{"compound": "CdGa", "space_group": "P-6m2, No. 187", "method": "v2-sregTM", "near-Fermi-level density of states (DOS, window half-width ≈ 0.2 eV) [states/eV per atom]": 0.400}
{"compound": "CsKH2S2", "space_group": "Pm, No. 6", "system": "(100) in-plane biaxial strain of +2%", "method": "G0W0+BSE", "lowest direct exciton binding energy [eV]": 0.798, "energy of the lowest optically active exciton [eV]": 4.917, "refractive index n at 589 nm with electron-hole interaction": 1.738}
{"compound": "SrMgPdZn", "space_group": "R3m", "method": "MACE-MPA-0 (machine-learned potential)", "remark": "without LO-TO splitting", "highest-frequency Γ mode without LO–TO splitting [cm-1]": 264}
{"compound": "Ga3AlSbAs3", "space_group": "Pm, No. 6", "method": "GGA-PBEsol", "volume [A^3/atom]": 24.1}
{"compound": "RbPtO6I", "space_group": "P312, No. 149", "system": "(11-20) plane strained biaxially by +1.6%, remaining dimensions unchanged", "method": "r2SCAN meta-GGA", "calculated minimum vertical band gap [eV]": 2.478}
{"compound": "SrRu2S4O2", "space_group": "C2, No. 5", "system": "(001) in-plane biaxial strain of +1%", "method": "PBEsol+DMFT", "largest long-lived d-shell local moment in the paramagnetic state [μB]": 0.251, "highest instantaneous on-site magnetic moment of the d electrons [μB]": 1.660, "mass enhancement factor": 1.195}
{"compound": "hcp elemental silver", "system": "+1.5% [11-20]/[0001] shear strain", "method": "GGA-PBEsol", "near-Fermi-level density of states (DOS, window half-width ≈ 0.2 eV) [states/eV per atom]": 0.281, "average electron speed at the Fermi level [10⁵ m/s]": 13.28, "strain energy [meV atom⁻¹]": 0.126, "τ_shear [GPa]": 0.327}
{"compound": "In2AsSb", "space_group": "Pmm2, No. 25", "method": "r2SCAN meta-GGA", "remark": "without LO-TO splitting", "highest-frequency Γ mode without LO–TO splitting [cm-1]": 215}
{"compound": "Sc2Ag3", "space_group": "I4/mmm", "method": "mBEEF", "near-Fermi-level density of states (DOS, window half-width ≈ 0.2 eV) [states/eV per atom]": 0.595}
{"compound": "MgBeZn4Se2Te4", "space_group": "Cm, No. 8", "method": "r2SCAN meta-GGA", "mean nearest-neighbour (NN) distance of beryllium for a coordination number of 4 [angstrom]": 2.400, "mean nearest-neighbour (NN) distance of magnesium for a coordination number of 4 [angstrom]": 2.674}
{"compound": "Cd3HgSe4", "space_group": "P-43m, No. 215", "method": "B3LYP", "calculated minimum vertical band gap [eV]": 1.274}
{"compound": "RbZnSb", "space_group": "P63/mmc", "method": "GGA-PBEsol", "remark": "without LO-TO splitting", "highest-frequency Γ mode without LO–TO splitting [cm-1]": 206}
{"compound": "EuGe2-type barium silicide", "system": "(11-20) in-plane biaxial strain of -1.5%", "method": "HSE06 hybrid DFT", "remark": "doubtful", "average electron speed at the Fermi level [10⁵ m/s]": 6.235}
{"compound": "In3BSbAs3", "space_group": "Amm2, No. 38", "method": "HSE06 hybrid DFT", "calculated energy gap [eV]": 0.36}
{"compound": "hexagonal diamond Si", "space_group": "P63/mmc", "system": "+4.5% shear strain between [1-100] and [0001]", "method": "DFT-LDA", "lowest zone-centre optic mode frequency (negative when imaginary) [cm-1]": 93.53}
{"compound": "Hf3VPt4", "space_group": "I4mm, No. 107", "method": "PET-OMAD-S (machine-learned potential)", "θ_D from elastic constants [K]": 260.3}